First-principles data

compound  system  method  remark  result
SiO2 (amorphous)  reaction Si-O + HBr → Si-Br + H-O of one molecule with one Si-O bond, at one 1.61 Å bond picked as typical, with the attacked Si bonded to 4 O, and the leaving O to 2 Si at an angle of 158° to the bond  r²SCAN on r²SCAN+rVV10 geometries  barely checked against measurements; a learned potential made the glass; probably about 0.2 eV too low, to judge by coupled cluster on molecules  TS energy (relative to the isolated molecule and bare glass) 1.92 eV; transition-state energy above the molecule's lowest state beside the bond 1.93 eV
clean W(110)  reaction HfCp(NMe2)3 → C11H22HfN3* + H* (by C-H scission; HfCp(NMe2)3 = (cyclopentadienyl)tris(dimethylamido)hafnium) at a full inhibitor layer of bis(dimethylamino)dimethylsilane (bound by SiMe2(NMe2)2 → SiC4H12N* + C2H6N*; 1.3 per nm²), less one molecule per cell,, 1.48 nm² cell  optB88-vdW//r²SCAN+rVV10  not checked against measurements; an unconfirmed saddle  apparent barrier (transition state vs. separated reactants) -1.29 eV; activation energy from the adsorbed state 0.50 eV; change in transition-state energy on inhibition, inhibited minus uninhibited, most favourable site on each surface 1.23 eV
clean Ru(0001)  reaction [CHO2]* + Ru(tmm)(CO)3 → [CHO2]Ru(tmm)(CO)2* + CO (Ru(tmm)(CO)3 = tricarbonyl(trimethylenemethane)ruthenium) at a full inhibitor layer of HCOOH (bound by HCOOH → CHO2* + ½ H2; 7.6 per nm²), 1.57 nm² cell  optB88-vdW//r²SCAN+rVV10  not checked against measurements; an unconfirmed saddle  apparent barrier (transition state vs. separated reactants) 1.58 eV; activation energy from the adsorbed state 2.26 eV
amorphous HfO2 with 6.7 OH per nm²  reaction [C4H9S]* + Hf(NMe2)4 → NMe2* + [C4H9S]Hf(NMe2)3 (Hf(NMe2)4 = tetrakis(dimethylamido)hafnium) at a full inhibitor layer of butanethiol (bound by BuSH + OH* → C4H9S* + H2O; 3.3 per nm²), 1.19 nm² cell  r²SCAN+rVV10  not checked against measurements; from a constrained structure, not a true saddle; one patch of a glass that a learned potential made  apparent barrier (transition state vs. separated reactants) 0.02 eV; activation energy from the adsorbed state 0.88 eV
TiN(100) (clean surface)  reaction Ru(tmm)(CO)3 → Ru(tmm)(CO)2* + CO* (Ru(tmm)(CO)3 = tricarbonyl(trimethylenemethane)ruthenium) at a full inhibitor layer of ethanethiol (bound by EtSH → C2H5S* + ½ H2; 5.0 per nm²), less one molecule per cell,, 1.78 nm² cell  rev-vdW-DF2//r²SCAN+rVV10  not checked against measurements; a higher saddle may lie on the way; from a constrained structure, not a true saddle  apparent barrier (transition state vs. separated reactants) 1.44 eV; activation energy from the adsorbed state 2.28 eV; change in transition-state energy on inhibition, inhibited minus uninhibited, most favourable site on each surface 1.74 eV
a-Si3N4 with an areal density of 4.3 per nm² for NH2 and 4.3 per nm² for NH  reaction N-H* + MoO2Cl2 → N-MoO2Cl* + HCl at a full inhibitor layer of 1,2,4-triazole (bound by triazole + NH2* → C2H2N3* + NH3; 3.4 per nm²), 1.16 nm² cell  r²SCAN+rVV10  not checked against measurements; its edge-sharing tetrahedra may be unusually reactive; one patch of a glass that a learned potential made; the slab has a lower form  apparent barrier (transition state vs. separated reactants) 0.45 eV; activation energy from the adsorbed state 1.72 eV
amorphous Al2O3 surface bearing 7.2 OH groups per nm²  reaction O-H* + MoCl5 → O-MoCl4* + HCl at a full inhibitor layer of CF3C2H4SH (bound by CF3C2H4SH + OH* → C3H4SF3* + H2O; 2.7 per nm²), less one molecule per cell,, 1.11 nm² cell  optB88-vdW//r²SCAN+rVV10  not checked against measurements; an unconfirmed saddle; one patch of a glass that a learned potential made; the slab has a lower form  apparent barrier (transition state vs. separated reactants) -0.48 eV; activation energy from the adsorbed state 1.56 eV; change in transition-state energy on inhibition, inhibited minus uninhibited, most favourable site on each surface 0.75 eV
TiSi2O6 (amorphous)  reaction Ti-O + H2O → Ti-OH + H-O of one molecule with one Ti-O bond, lowest found in a search over such bonds  r²SCAN on r²SCAN+rVV10 geometries  barely checked against measurements; a learned potential made the glass; probably about 0.2 eV too low, to judge by coupled cluster on molecules; the search is unsure in glasses with a metal  TS energy (relative to the isolated molecule and bare glass) -0.37 eV
clean Cu(111)  reaction Ru(tmm)(CO)3 → Ru(tmm)(CO)2* + CO* (Ru(tmm)(CO)3 = tricarbonyl(trimethylenemethane)ruthenium) at a full inhibitor layer of CF3COOH (bound by CF3COOH → C2O2F3* + ½ H2; 6.1 per nm²), 1.48 nm² cell  r²SCAN+rVV10  not checked against measurements; a surface atom is drawn up, over an unknown barrier; an unconfirmed saddle  apparent barrier (transition state vs. separated reactants) 1.94 eV; activation energy from the adsorbed state 2.28 eV; change in transition-state energy on inhibition, inhibited minus uninhibited, most favourable site on each surface 2.70 eV
bare Mo(110)  reaction Mo(cht)(CO)3 → Mo(cht)(CO)2* + CO* (Mo(cht)(CO)3 = tricarbonyl(cycloheptatriene)molybdenum) at a full inhibitor layer of bis(dimethylamino)dimethylsilane (bound by SiMe2(NMe2)2 → SiC6H17N2* + ½ H2; 2.0 per nm²), 1.54 nm² cell  rev-vdW-DF2//r²SCAN+rVV10  not checked against measurements; the inhibitors move aside, over an unknown barrier; the top may be a constrained point on the way into the layer  apparent barrier (transition state vs. separated reactants) 0.57 eV; change in transition-state energy on inhibition, inhibited minus uninhibited, most favourable site on each surface 5.51 eV